Calculated properties

Compound; Symmetry; System; Functional; Remark; Result
Nb2S; P4/nmm, No. 129; +2% uniaxial strain along [110]; r2SCAN+D3(BJ); -; "average DOS within approximately ±0.2 eV of the Fermi level 0.626 states/eV per atom; strain energy 5.997 meV atom⁻¹; axial stress under uniaxial loading (tensile positive) 5.468 GPa"
MgCuZn; I4mm; -; DFT-PBEsol; -; heat of formation -0.09 eV per atom
AuSrBa2; Amm2, No. 38; -; MACE-MPA-0 (machine-learned potential); -; volume 48.0 A^3/atom
CaRhO6I; P312; -; DFT-PBEsol; -; volume 12.9 A^3/atom
ordered ZnS0.5Se0.5; P-4m2, No. 115; -; DFT-PBEsol; -; volume 20.8 A^3/atom
Ga3In3Sc2N8; P3m1, No. 156; -; TASK; -; harmonic mean of the directional hole effective masses 0.551 mₑ
Mg2AlNbO6; Fm-3m; -; DFT-PBEsol; -; min. optical phonon freq. at Γ (imag. as negative) -309.1 cm^-1
2H-TaSe2; P63/mmc; -; HSE06+D3(BJ); without LO-TO splitting; highest phonon wavenumber at q = 0 (without LO–TO splitting) 285 cm^-1
AgMgCa; I4mm, No. 107; -; DFT-HSE06; -; "elastic stiffness constant C33 47.49 GPa; elastic stiffness constant C44 24.92 GPa; ν_H 0.262; longitudinal wave velocity of the polycrystalline aggregate 4.092 km/s; aggregate shear-wave velocity V_S 2.325 km/s; elastic-constant Debye temperature T_D 263.2 K"
SnPb3S4; Amm2, No. 38; +1.6% biaxial strain in the (001) plane; DFT (LDA); without LO-TO splitting; highest phonon wavenumber at q = 0 (without LO–TO splitting) 248 cm^-1
MgSr2As2; Cmc21, No. 36; -; DFT (LDA); -; heat of formation -1.20 eV per atom
AlTaW2; P42/mmc, No. 131; -; DFT-PBEsol; -; "phonon contribution to the basal-plane electrical resistivity at 300 K 60.70 μΩ·cm; c-axis electron-phonon resistivity at 300 K 42.29 μΩ·cm; λ 0.379; electron mean free path at 300 K 5.985 nm"
PtPdCa2H8; C2/m, No. 12; -; PET-OMAD-S (machine-learned potential); doubtful: it relaxed to a cell whose proportions differ from the given one's by over 8%; "aggregate shear-wave velocity V_S 1.760 km/s; elastic-constant Debye temperature T_D 269.7 K"
BaHgSbH; P4/nmm; -; mBEEF; -; volume 25.6 A^3/atom
SnZnS2; C2/m, No. 12; -; PET-OMat-S (machine-learned potential); without LO-TO splitting; highest phonon wavenumber at q = 0 (without LO–TO splitting) 246 cm^-1
Ba3OS2; P-3m1; -; DFT-PBEsol; without LO-TO splitting; highest phonon wavenumber at q = 0 (without LO–TO splitting) 294 cm^-1